{"compound": "lanthanum rhodium telluride (La3RhTe2)", "space_group": "I4/mmm", "method": "r2SCAN+rVV10", "colour CIELAB (L*)": 60, "colour CIELAB (a*)": 2, "colour CIELAB (b*)": -6, "colour CIELAB (C*)": 6}
{"compound": "intermetallic CaAu2GaSn", "space_group": "P4/nmm", "method": "DFT-r2SCAN", "colour CIELAB (L*)": 82, "colour CIELAB (a*)": 1, "colour CIELAB (b*)": 7, "colour CIELAB (C*)": 7}
{"compound": "lithium rhodium phosphide (LiRhP)", "space_group": "P4/nmm", "method": "DFT-r2SCAN", "colour CIELAB (L*)": 67, "colour CIELAB (a*)": -4, "colour CIELAB (b*)": -11, "colour CIELAB (C*)": 12}
{"compound": "nickel tin germanide (Ni5SnGe)", "space_group": "P4/mmm", "method": "DFT-r2SCAN", "colour CIELAB (L*)": 81, "colour CIELAB (a*)": 0.00, "colour CIELAB (b*)": 10, "colour CIELAB (C*)": 10}
{"compound": "intermetallic Ba2Mg6ZnIn", "space_group": "R-3m", "method": "DFT-r2SCAN", "colour CIELAB (L*)": 84, "colour CIELAB (a*)": 1, "colour CIELAB (b*)": 0.00, "colour CIELAB (C*)": 1}
{"compound": "intermetallic Co3Ir", "space_group": "Imm2", "method": "DFT-r2SCAN", "colour CIELAB (L*)": 86, "colour CIELAB (a*)": 1, "colour CIELAB (b*)": -1, "colour CIELAB (C*)": 1}
{"compound": "intermetallic Au3Zn8", "space_group": "C2/m", "method": "DFT-r2SCAN", "colour CIELAB (L*)": 91, "colour CIELAB (a*)": -1, "colour CIELAB (b*)": 3, "colour CIELAB (C*)": 3}
{"compound": "intermetallic Sc2AgIn", "space_group": "P4/mmm", "method": "DFT-r2SCAN", "colour CIELAB (L*)": 73, "colour CIELAB (a*)": 1, "colour CIELAB (b*)": 5, "colour CIELAB (C*)": 5}
{"compound": "CuPdRh2O6", "space_group": "Cmmm", "method": "r2SCAN+U", "colour CIELAB (L*)": 62, "colour CIELAB (a*)": 3, "colour CIELAB (b*)": -5, "colour CIELAB (C*)": 6}
{"compound": "BaTe5", "space_group": "Cmmm", "method": "r2SCAN+rVV10", "colour CIELAB (L*)": 84, "colour CIELAB (a*)": 2, "colour CIELAB (b*)": 2, "colour CIELAB (C*)": 3}
{"compound": "intermetallic HfZrCu2", "space_group": "P4/mmm", "method": "DFT-r2SCAN", "colour CIELAB (L*)": 75, "colour CIELAB (a*)": 0.00, "colour CIELAB (b*)": 6, "colour CIELAB (C*)": 6}
{"compound": "lanthanum rhodium palladium germanide (La2RhPd3Ge4)", "space_group": "P-4m2", "method": "DFT-r2SCAN", "colour CIELAB (L*)": 76, "colour CIELAB (a*)": -1, "colour CIELAB (b*)": 7, "colour CIELAB (C*)": 7}